Simulation summary

r2SCAN, from the Fermi surface gives β-AlPt a mean plasma frequency of 8.26 eV.

r2SCAN predicts that HfSiAs [P4/nmm] has a volume of 17.7 Å³/atom.

r2SCANh gives Ga2AlN3 [Cmc21] a net moment of 0.00 μB/atom.

PBEsol gives orthorhombic scandium zirconium nitride ScZr2N3 [Immm] a phonon-limited resistivity at 300 K along the best direction of 10.02 μΩ cm, a ratio of the highest to the lowest resistivity by direction of 1.39, a phonon-limited resistivity at 77 K by Ziman's formula of 0.64 μΩ cm, a rise of the phonon-limited resistivity with temperature at 300 K of 0.472 % per K, a Drude lifetime of the electrons at 300 K of 9.0 fs and a plasma energy in PBEsol of 6.98 eV.

the Boltzmann equation for a metal (on r2SCAN's electron-phonon coupling, with PBEsol's spin-orbit correction) gives tetragonal intermetallic Y5Cu2Bi [I4/mcm] a mean free path of electrons at 300 K in r2SCAN, with any correction for spin-orbit coupling of 1.8 nm, a phonon-limited resistivity at 300 K in r2SCAN, with any correction for spin-orbit coupling of 157.95 μΩ cm, a resistivity at 300 K of a square wire 8 nm wide in r2SCAN, with any correction for spin-orbit coupling of 149.7 μΩ cm, a Drude lifetime of the electrons at 300 K of 7.22 fs, a ratio of the highest to the lowest resistivity by direction in r2SCAN, with any correction for spin-orbit coupling of 1.38 and a phonon-limited resistivity at 300 K along the best direction in r2SCAN, with any correction for spin-orbit coupling of 128.72 μΩ cm.

r2SCAN gives tetragonal lithium uranium oxide Li4UO5 [I4/m] a net moment of 0.00 μB/atom.

r2SCAN+rVV10 predicts that rhombohedral AsIn3Se3 [R3m] has a density of 5.65 g/cm³, an energy above competing phases of 339 meV/atom, a cohesive energy of 2.97 eV/atom and a states at Fermi level of 0.02 per eV per atom.

r2SCAN predicts that double perovskite CuO6Sr2Te has a distance of the first peak above the first inflection of 0.5 eV.

HSE06 gives tetragonal silver copper tantalum selenide AgCu2TaSe4 [P-42m] a computed least direct gap of 2.97 eV and a computed band gap with spin-orbit coupling of 2.28 eV.

r2SCAN gives monoclinic S5TeY5 [C2/m] a density of 4.49 g/cm³, an energy above competing phases of 115 meV/atom, a cohesive energy of 5.55 eV/atom and a states at Fermi level of 0.35 per eV per atom.

r2SCAN gives orthorhombic intermetallic SrMg2Zn3 [Cmcm] a volume of 22.4 Å³/atom.

r2SCAN+rVV10 gives the (10-2) surface of monoclinic Bi2BrS4Sc [P2_1/m] a surface energy of 0.23 J/m2.

PBEsol with the coupling to phonons predicts that monoclinic intermetallic La4Ga2Sn5 [P2/m] has a Sommerfeld coefficient γ of 10.30 mJ/(mol K²).

r2SCAN+rVV10 predicts that the (0001) surface of ilmenite NaO3Sb [R-3] has a surface energy of 0.47 J/m2.

HSE06 gives tetragonal La2O2Te [I4/mmm] an energy of formation of -3.18 eV/atom.

r2SCAN+D4 with independent particles and HSE06's gap, at long wavelengths predicts that Sb2Te2S [R-3m] has a long-wave birefringence by independent particles of 0.637 and a long-wave refractive index by independent particles of 4.92.